Computed values

NiSi (nickel monosilicide) in Pnma, freestanding [010]-oriented nanowire, 1.28 nm in diameter,, 36-atom Ni18Si18 repeat unit, axial transport at 300 K by PBEsol on rescaled r²SCAN geometries (remark: not checked against measurements) => G_ball 8.03 G₀, ballistic conductance per unit cross-sectional area 0.487 ×10¹⁵ S/m², ballistic conductance per unit area relative to bulk 0.844, fraction of bulk conductivity at the same constant scattering time 0.506
Rh (elemental rhodium) in Fm-3m, freestanding [111]-oriented nanowire, 0.43 nm in diameter,, 7 atoms per unit cell, T = 300 K, transport along the wire axis by RPBE on rescaled r²SCAN geometries (remark: not checked against measurements; functionals differ widely on its moments; another spin state competes) => G_ball (ΔEF = -0.2 eV) 1.56 G₀, G_ball (ΔEF = -0.1 eV) 2.35 G₀, G_ball (ΔEF = +0.1 eV) 2.24 G₀, G_ball (ΔEF = +0.2 eV) 2.48 G₀
Ta (elemental tantalum) in Im-3m, freestanding [111]-oriented nanowire, 0.75 nm in diameter,, 7 atoms per unit cell, T = 300 K, transport along the wire axis by PBEsol on rescaled r²SCAN geometries (remark: not checked against measurements; functionals differ widely on its moments) => G_ball (ΔEF = -0.2 eV) 4.13 G₀, G_ball (ΔEF = -0.1 eV) 6.61 G₀, G_ball (ΔEF = +0.1 eV) 9.12 G₀, G_ball (ΔEF = +0.2 eV) 11.3 G₀
CoSi2 in Fm-3m, free-standing 0.6 nm diameter [100] nanowire, 12 atoms per repeat, as Co4Si8, 300 K, current along the wire by PBEsol on rescaled r²SCAN geometries (remark: not checked against measurements; partly reconstructed from the ideal cut) => G_ball (ΔEF = -0.2 eV) 1.95 G₀, G_ball (ΔEF = -0.1 eV) 1.75 G₀, G_ball (ΔEF = +0.1 eV) 0.949 G₀, G_ball (ΔEF = +0.2 eV) 0.830 G₀
Co (cobalt metal) in P63/mmc, freestanding [10-10]-oriented nanowire, 0.43 nm in diameter,, 6 atoms per unit cell, T = 300 K, transport along the wire axis by DFT (PBEsol) (remark: not checked against measurements; a lower magnetic state may have been missed) => G_ball 2.85 G₀, ballistic conductance per unit cross-sectional area 1.51 ×10¹⁵ S/m², ballistic conductance per unit area relative to bulk 1.39, fraction of bulk conductivity at the same constant scattering time 1.72, majority-spin fraction of the ballistic conductance 53 %
MoP (molybdenum monophosphide) in P-6m2, freestanding [10-10]-oriented nanowire, 1.2 nm in diameter,, 44-atom Mo22P22 repeat unit, axial transport at 300 K by PBEsol on rescaled r²SCAN geometries (remark: not checked against measurements; functionals differ widely on its moments; the k-mesh may miscount a channel) => G_ball 3.25 G₀, ballistic conductance per unit cross-sectional area 0.226 ×10¹⁵ S/m², ballistic conductance per unit area relative to bulk 0.364, fraction of bulk conductivity at the same constant scattering time 0.0752, majority-spin fraction of the ballistic conductance 49 %
Ag (metallic silver) in Fm-3m, freestanding [110]-oriented nanowire, 1.32 nm in diameter,, 23 atoms per unit cell, T = 300 K, transport along the wire axis by DFT (r2SCAN) (remark: not checked against measurements) => G_ball 15.5 G₀, ballistic conductance per unit cross-sectional area 0.876 ×10¹⁵ S/m², ballistic conductance per unit area relative to bulk 0.966, fraction of bulk conductivity at the same constant scattering time 0.851
TiSi2 (titanium disilicide) in Fddd, freestanding [001]-oriented nanowire, 1 nm in diameter,, crystal axes a, b, c in increasing length, each repeating unit containing 48 atoms as Ti16Si32, conduction along the wire length at 300 K by PBEsol on rescaled r²SCAN geometries (remark: not checked against measurements; partly reconstructed from the ideal cut; functionals differ widely on its moments; the k-mesh may miscount a channel) => G_ball 1.65 G₀, ballistic conductance per unit cross-sectional area 0.164 ×10¹⁵ S/m², ballistic conductance per unit area relative to bulk 0.305, fraction of bulk conductivity at the same constant scattering time 0.0563, majority-spin fraction of the ballistic conductance 45 %
TiSi (titanium monosilicide) in Pnma, freestanding [100]-oriented nanowire, 0.59 nm in diameter,, 12-atom Ti6Si6 repeat unit, axial transport at 300 K by PBEsol on rescaled r²SCAN geometries (remark: not checked against measurements; partly reconstructed from the ideal cut; gapped, so only thermal carriers conduct and the value is very unsure) => G_ball 0.386 G₀, ballistic conductance per unit cross-sectional area 0.111 ×10¹⁵ S/m², ballistic conductance per unit area relative to bulk 0.438, fraction of bulk conductivity at the same constant scattering time 0.150, majority-spin fraction of the ballistic conductance 67 %
Mo (molybdenum) in Im-3m, freestanding [100]-oriented nanowire, 1.69 nm in diameter,, 45 atoms per unit cell, T = 300 K, transport along the wire axis by PBEsol on rescaled r²SCAN geometries (remark: not checked against measurements) => G_ball (ΔEF = -0.2 eV) 28.5 G₀, G_ball (ΔEF = -0.1 eV) 31.5 G₀, G_ball (ΔEF = +0.1 eV) 32.6 G₀, G_ball (ΔEF = +0.2 eV) 31.8 G₀
IrAl in Pm-3m, free-standing 0.96 nm diameter [111] nanowire, 28 atoms per repeat, as Al14Ir14, 300 K, current along the wire by PBEsol on rescaled r²SCAN geometries (remark: not checked against measurements; functionals differ widely on its moments; the k-mesh may miscount a channel; very sensitive to the Fermi level) => G_ball 4.09 G₀, ballistic conductance per unit cross-sectional area 0.439 ×10¹⁵ S/m², ballistic conductance per unit area relative to bulk 1.35, fraction of bulk conductivity at the same constant scattering time 0.518
Ru2Si in Pnma, freestanding [100]-oriented nanowire, 0.43 nm in diameter,, 6-atom Ru4Si2 repeat unit, axial transport at 300 K by PBEsol on rescaled r²SCAN geometries (remark: not checked against measurements) => G_ball 1.68 G₀, ballistic conductance per unit cross-sectional area 0.886 ×10¹⁵ S/m², ballistic conductance per unit area relative to bulk 1.72, fraction of bulk conductivity at the same constant scattering time 2.70, majority-spin fraction of the ballistic conductance 58 %
TaN (tantalum(III) nitride) in P-6m2, freestanding [0001]-oriented nanowire, 1.07 nm in diameter,, 24-atom Ta12N12 repeat unit, axial transport at 300 K by RPBE on rescaled r²SCAN geometries (remark: not checked against measurements; functionals differ widely on its moments; another spin state competes) => G_ball 8.24 G₀, ballistic conductance per unit cross-sectional area 0.700 ×10¹⁵ S/m², ballistic conductance per unit area relative to bulk 25.0, fraction of bulk conductivity at the same constant scattering time 29.4, relative contribution of the higher-conductance spin channel to the ballistic conductance 50 %
Al in Fm-3m, free-standing 0.45 nm diameter [111] nanowire, 7 atoms per repeat, 300 K, current along the wire by PBEsol on rescaled r²SCAN geometries (remark: not checked against measurements) => G_ball (ΔEF = -0.2 eV) 2.00 G₀, G_ball (ΔEF = -0.1 eV) 2.00 G₀, G_ball (ΔEF = +0.1 eV) 2.11 G₀, G_ball (ΔEF = +0.2 eV) 2.74 G₀
Pt (platinum) in Fm-3m, freestanding [110]-oriented nanowire, 0.64 nm in diameter,, 6 atoms per unit cell, T = 300 K, transport along the wire axis by r²SCAN on rescaled PBEsol geometries (remark: not checked against measurements) => G_ball 5.63 G₀, ballistic conductance per unit cross-sectional area 1.32 ×10¹⁵ S/m², ballistic conductance per unit area relative to bulk 0.650, fraction of bulk conductivity at the same constant scattering time 0.663, majority-spin fraction of the ballistic conductance 46 %
Mo3Si (trimolybdenum silicide) in Pm-3n, freestanding [111]-oriented nanowire, 0.42 nm in diameter,, 8-atom Mo6Si2 repeat unit, axial transport at 300 K by PBEsol + non-self-consistent spin-orbit coupling on rescaled r²SCAN geometries (remark: not checked against measurements; partly reconstructed from the ideal cut; gapped, so only thermal carriers conduct and the value is very unsure) => G_ball 0.0002 G₀, ballistic conductance per unit cross-sectional area 0.0001 ×10¹⁵ S/m², ballistic conductance per unit area relative to bulk 0.0001, fraction of bulk conductivity at the same constant scattering time 0.000